O interstitial in low-density amorphous InGaZnO4 (5.24 g/cm³), charge -2, as an oxide ion, with O bonded to Ga at 1.84 Å, Zn at 1.90 Å, In at 2.14 Å by DFT-r2SCAN (remark: a learned potential made the glass) -> highest harmonic vibrational frequency of the defect atoms (host fixed) 653 1/cm, net charge on that O (Bader partitioning) -1.30 e